DFT results

crystal; space group; case; functional; surface energy [J/m2]
rhombohedral NbBSi2; No. 160; (11-20) facet, 4.7 Å thick; DFT-PBEsol; 1.69